Calculated properties

W₃Ge₂ in I4/mmm, no. 139 | r²SCAN | cell volume per atom 15 Å³/atom
RuTeSe₅ in P1̄, no. 2, without spin polarization | r2SCAN+rVV10 | cell volume per atom 24 Å³/atom
TiWO₄ in P1̄, no. 2, without spin polarization | r²SCAN | cell volume per atom 11 Å³/atom
Sc₂VON₂ in P3̄m1, no. 164 | r²SCAN | cell volume per atom 11 Å³/atom